First-principles data

one Sc atom on a free-standing trigonal-prismatic (1H) WS2 monolayer lacking one S atom in the upper face and the S atom directly beneath it by r2SCAN+rVV10 (remark: this method missed its lab check) -> binding energy (at its deepest site, against the free atom, positive if bound) 4.47 eV, energy relative to the free atom (at the transition state for passing through) 0.65 eV, energy relative to bulk Sc (at its deepest site) -0.27 eV, energy relative to bulk Sc (at the transition state for passing through) 4.84 eV, energy relative to an adatom on the pristine sheet (at its deepest site) -2.60 eV, energy relative to an adatom on the pristine sheet (at the transition state for passing through) 2.51 eV
amorphous ternary oxide containing indium and gallium in a mole ratio of 1 to 2, O atom (bonded to 2 In and 1 Ga at 1.88 to 2.33 Å), defect-free, quenched sample 2 by r2SCAN with semicore states (remark: such values missed their lab check; a learned potential made the glass; the sign means little, as η is near 1) -> quadrupole coupling C_Q of ¹⁷O 4.85 MHz
elementary step RuCl2(CO)3* + AlH2* → RuCl(CO)3* + AlH2Cl* on Al-terminated RuAl(100) by r2SCAN+rVV10//rev-vdW-DF2 (remark: the same calculation in rev-vdW-DF2 missed its lab check; only an estimate, as no saddle converged) -> activation barrier from the separately adsorbed reactants 0.71 eV
the gas-phase dissociation LaCl3(NCMe) → LaCl3 + MeCN, NCMe: acetonitrile by r2SCAN-D4//ωB97X-D3(BJ) (remark: not checked against measurements) -> bond dissociation energy at 0 K 1.12 eV
bare Mo(110) versus amorphous HfO2 with 6.7 OH per nm², initial uptake of MoCl5 after the inhibitor butylphosphonic acid (100 Pa; a full layer wherever it stays), precursor at 10 Pa by transition-state theory on rev-vdW-DF2//r2SCAN+rVV10 (no better than guessing on published processes) (remark: this method missed its lab check on sticking probabilities; first steps on ideal surfaces, not a film's selectivity; one patch of a glass that a learned potential made; this approach missed its lab check on selectivity; uptake on HfO2 may be too high) -> log10 of the uptake rate on Mo(110) over that on HfO2 (250 °C) -33.5
hexagonal La2O3 (P-3m1), vacancy of La, in its lowest form at each charge by r2SCAN (remark: not checked against measurements) -> lowest principal value of the elastic dipole (positive if it expands the crystal) (charge -3, Fermi level at the valence band top) 2.9 eV, middle principal value of the elastic dipole (positive if it expands the crystal) (charge -3, Fermi level at the valence band top) 12.4 eV, highest principal value of the elastic dipole (positive if it expands the crystal) (charge -3, Fermi level at the valence band top) 12.4 eV
4H-SiC, Ag_Si, on the 2b site with 4 C neighbours at a mean 1.89 Å by r2SCAN with HSE06 band edges -> zero phonon line (hole capture at charge -1) 1.69 eV, relaxation energy (hole capture at charge -1) 0.22 eV, mean phonon energy (hole capture at charge -1) 81 meV, lower bound on the Huang Rhys factor (hole capture at charge -1) 2.7, classical barrier to nonradiative capture (hole capture at charge -1) 2.49 eV, emission width at 300 K (hole capture at charge -1) 0.33 eV
diffusion of the Mo self-interstitial in bulk tetragonal MoSi2 by r2SCAN (remark: this method missed its lab check) -> migration barrier 1.39 eV
wurtzite Zn0.67Mg0.33O with Sr on 8.33% of the cation sites, stress-free, one quasi-random Zn28Mg16Sr4O48 cell by r2SCAN+rVV10 -> volume per cation site 24.53 Å³, c/a ratio 1.574, mean internal parameter u 0.3873
amorphous HfO2 with 6.7 OH per nm², reaction O-H* + HfCp(NMe2)3 → O-Hf(C5H5)(NMe2)2* + HNMe2 (HfCp(NMe2)3 = (cyclopentadienyl)tris(dimethylamido)hafnium) at a full inhibitor layer of CF3COOH (bound by CF3COOH + OH* → C2O2F3* + H2O; 4.2 per nm²), 1.19 nm² cell, gas at 10 Pa by transition-state theory on optB88-vdW//r2SCAN+rVV10 (remark: not checked against measurements; a surface atom is drawn up, over an unknown barrier; an unconfirmed saddle; one patch of a glass that a learned potential made; with estimated vibrations) -> log10 of the net rate per site in s⁻¹, ignoring competing reactions (150 °C) -12.1, log10 of the net rate per site in s⁻¹, ignoring competing reactions (250 °C) -10.7, log10 of the net rate per site in s⁻¹, ignoring competing reactions (350 °C) -9.7
pristine Cu(110), reaction Hf(NMe2)4 → C8H23HfN4* + H* (by C-H scission; Hf(NMe2)4 = tetrakis(dimethylamido)hafnium) at a full inhibitor layer of butanethiol (bound by BuSH → C4H9S* + ½ H2; 5.6 per nm²), 1.08 nm² cell by rev-vdW-DF2//r2SCAN+rVV10 (remark: not checked against measurements; a surface atom is drawn up, over an unknown barrier; from a constrained structure, not a true saddle; the inhibitors move aside, over an unknown barrier) -> transition-state energy (relative to the separated reactants) 3.14 eV, activation barrier (from the adsorbed state) 3.61 eV
(Al, V)-codoped t-HfO2 (P42/nmc) with dopants on 3.12% and 3.12% of cation sites, respectively, stress-free, one quasi-random Hf30AlVO64 cell by r2SCAN (remark: the same calculation in r2SCAN+rVV10 missed its lab check; the tetragonal cell is distorted, and is tetragonal only on average) -> mean static permittivity (at fixed strain) 47.1, lowest principal static permittivity (at fixed strain) 19.6, middle principal static permittivity (at fixed strain) 53.5, highest principal static permittivity (at fixed strain) 68.3
HfZrO4 (#7), Ti_Hf, polar orthorhombic phase, Hf and Zr in alternate (001) planes, charge +2, spin 1, about C1 symmetry, nucleus: O with 1 Ti at 2.08 Å, 1 Hf at 2.14 Å, 1 O at 2.24 Å and 1 Zr at 2.34 Å, 2.59 Å from the atom with the most spin by DD-PBE0 on HSE06 geometries (remark: a lower, rearranged state exists) -> isotropic ¹⁷O hyperfine coupling a -31.4 MHz, axial ¹⁷O hyperfine coupling b (A∥ = a + 2b) -37.9 MHz, quadrupole coupling eQVzz/h of ¹⁷O -6.72 MHz, net spin on the atom (in its Voronoi cell) 0.535 electrons
gas-phase abstraction Ir(acac)(CO)2 + NH2 → Ir(CH3C(O)CHC(CH2)O)(CO)2 + NH3, acac: acetylacetonate by PW6B95-D3(BJ)//ωB97X-D3(BJ) (remark: the same calculation in ωB97M-V missed its lab check on activation energies) -> activation enthalpy at 298 K (from separated reactants, doublet path) 17.5 kJ/mol
gas-phase abstraction from WF6 by CH3 to form WF5 and CH3F by transition-state theory with Eckart tunneling on CCSD(T)//ωB97X-D3(BJ) (remark: not checked against measurements; strong spin-orbit coupling is left out; its basis overbinds saddles with such heavy atoms, so the barrier is probably too low) -> log10 of the rate constant in cm³ molecule⁻¹ s⁻¹ (100 °C, high-pressure limit) -24.4, log10 of the rate constant in cm³ molecule⁻¹ s⁻¹ (200 °C, high-pressure limit) -21.7, log10 of the rate constant in cm³ molecule⁻¹ s⁻¹ (300 °C, high-pressure limit) -19.8, log10 of the rate constant in cm³ molecule⁻¹ s⁻¹ (400 °C, high-pressure limit) -18.5
ScAl7N8 (Cm), C on Sc's site, an ordered alloy, with the pure elements as reservoirs by r2SCAN with HSE06 band edges (remark: not checked against measurements) -> formation energy with Fermi level in mid gap 6.22 eV, most stable charge with Fermi level in mid gap 1 e
the aqueous cleavage of the Ge-Ge bond of GeH(SiH3)2-GeH3 (a cluster model of SiGe) by water, 3 further explicit waters, in pure water, direct path with no adduct by ωB97M-V/SMD//B3LYP-D4 (remark: this method missed its lab check; ωB97M-V's barriers for Ge and SiGe are far above those from measured etch rates) -> Gibbs energy barrier at 25 °C (largest rise from the reactants or any minimum reached first) 187.6 kJ/mol, log10 of the Eyring rate per bond in s⁻¹ (25 °C, in pure water) -20.1
non-crystalline In-Ga oxide with In and Ga in a 3:1 molar ratio by r2SCAN (remark: a learned potential made the glass) -> share of In atoms with coordination number 4 3 %, share of In atoms with coordination number 5 36 %, share of In atoms with coordination number 6 59 %, share of In atoms with coordination number 7 3 %
1L-SnS (SnS-type), at +1% biaxial strain, relaxed from a polar start by r2SCAN (remark: not checked against measurements) -> valence band maximum relative to the vacuum above -5.064 eV, conduction band minimum relative to the vacuum above -3.080 eV
clean amorphous InGaZnO4, N atom (bonded to 2 C and Sn, and to Ga of the surface) of intact adsorbed Sn(NMe2)4, coverage 0.86 per nm² by r2SCAN on r2SCAN+rVV10 geometries (remark: one small patch, and a learned potential made the glass) -> Bader charge of N (ground state) -1.24 e, Bader charge of N (with the core hole, counting its charge) -1.19 e, adsorbate's gain of Bader electrons with the core hole (which overstates the charge transfer) 0.26
Si(001)-(2×1), bare except at the reaction site, reaction In(CH3)2* → InCH3* + CH3* (decomposition of an adsorbed fragment; the group's CH3 moves to a surface Si atom that is three or more bonds from its site, and its In atom bonds to a surface Si atom that is two bonds from its site) at the two atoms of one dimer (Si-In(CH3)2 and Si-CH3), 2.36 nm² cell by r2SCAN+rVV10 (remark: not checked against measurements; the path was followed in a higher electronic state; the surface rearranged as it relaxed) -> reaction energy -1.58 eV
gas-phase reaction BCl3(NH2Me) → BCl3 + MeNH2 by r2SCAN-D4//PBE0-D3(BJ) (remark: this method missed its lab check) -> bond dissociation enthalpy at 298 K 122.6 kJ/mol
an isolated pair of neutral Fe and I atoms, lowest electronic state found, relative to the separate atoms by scalar-relativistic Hartree-Fock (remark: not checked against measurements) -> interaction energy (0.7 Å apart) 664.5 eV, interaction energy (0.8 Å apart) 414.8 eV, interaction energy (0.9 Å apart) 267.2 eV, interaction energy (1 Å apart) 172.0 eV, interaction energy (1.1 Å apart) 112.2 eV, interaction energy (1.2 Å apart) 74.46 eV
pristine W(110), reaction Mo(CO)6 → Mo(CO)6* (between the inhibitors) at a full inhibitor layer of isopropanol (bound by iPrOH → C3H7O* + ½ H2; 4.0 per nm²), less one molecule per cell,, 1.48 nm² cell by r2SCAN+rVV10 (remark: not checked against measurements; the inhibitors move aside, over an unknown barrier; the top may be a constrained point on the way into the layer) -> transition-state energy (relative to the separated reactants) 0.29 eV, activation barrier (from the adsorbed state) 0.73 eV
quartz (SiO2) (#154), F_i-H_i complex, in its lowest form at each charge by HSE06 (remark: the supercell may bias an open shell's anisotropy; a charge isn't stable at this strain; not checked against measurements) -> transition level above the valence band top at a hydrostatic volume change of +1.5% (+1/0) -0.110 eV, transition level above the valence band top at +2% biaxial strain in the (001) plane (+1/0) -0.295 eV, transition level above the valence band top at +1% strain under uniaxial stress along [100] in the most favourable orientation (+1/0) -0.118 eV
reaction Ru(chd)(CO)3* → Ru(chd)(CO)2* + CO* on Ru(0001), chd: 1,3-cyclohexadiene by rev-vdW-DF2 -> Ru-C distance in the transition state (breaking bond) 2.72 Å, magnitude of the transition state's imaginary frequency (rigid slab) 64 cm-1, net Bader charge on the adsorbate in the transition state -1.14 e, zero-point correction to the forward barrier -0.02 eV
bare (001) face of TiSi2 in the C54 structure (Strukturbericht notation), tetrakis(dimethylamido)hafnium adsorbed on a full inhibitor layer of acetic acid (bound by AcOH → C2H3O2* + H*; 3.2 per nm²), 1.57 nm² cell, gas at 10 Pa by transition-state theory on r2SCAN+rVV10 (remark: not checked against measurements; the slab has a lower form; with estimated vibrations) -> log10 of the equilibrium fractional coverage by the intact molecule, ignoring reactions (250 °C) -7.3
hydroxylated bixbyite In2O3(111), with 3.4 bridging OH per nm², reaction O-H* + HfCl4 → O-HfCl3* + HCl (first ligand exchange), 1.78 nm² cell by ωB97M-V//r2SCAN+rVV10 (remark: not checked against measurements) -> adsorption energy before reaction (negative if bound) -2.90 eV, reaction energy (from the separated reactants to the separated products, at the best site found) -1.32 eV
InAs, Cl_As, charge +2 by PBEsol (remark: the host's gap nearly or wholly closes in this functional) -> on-site force constant of Cl (in any direction) 1.4 eV/Å²
N adatom layer on RhAl(110) terminated by both Al and Rh atoms, 1.01 nm² cell by optB88-vdW//rev-vdW-DF2 (remark: not checked against measurements) -> mean formation energy per adsorbate (1.0 per nm², against N2(g)) -0.02 eV, mean formation energy per adsorbate (4.0 per nm², against N2(g)) 0.00 eV
metathesis reaction Si(OCH3)4 + SiH2Cl2 → SiCl(OCH3)3 + SiH2ClOCH3 in the gas phase by transition-state theory with Eckart tunneling on PW6B95-D3(BJ)//ωB97X-D3(BJ) (remark: not checked against measurements; part of the path wasn't followed, so the barrier may be higher) -> log10 of the rate constant in cm³ molecule⁻¹ s⁻¹ (100 °C, high-pressure limit) -28.0, log10 of the rate constant in cm³ molecule⁻¹ s⁻¹ (200 °C, high-pressure limit) -25.4, log10 of the rate constant in cm³ molecule⁻¹ s⁻¹ (300 °C, high-pressure limit) -23.7, log10 of the rate constant in cm³ molecule⁻¹ s⁻¹ (400 °C, high-pressure limit) -22.4
amorphous mixed oxide of indium, gallium and zinc in the atomic proportions 2:3:1, O vacancy (charge +1; the missing O was bonded to 1 In, 2 Ga and 1 Zn; nearest metals Ga at 1.8 Å, Ga at 2.3 Å, In at 2.3 Å, Zn at 2.8 Å and Ga at 3.4 Å) by r2SCAN (remark: not checked against measurements; a learned potential made the glass; this form is never the stable one in HSE06) -> standard deviation of the whole ESR pattern from In, Ga and H hyperfine splittings 94.9 mT, standard deviation of the whole ESR pattern from In, Ga and H hyperfine splittings (without the nucleus that adds most) 63.7 mT, participation ratio of the spin (as a share of a cell of about 170 atoms) 0.043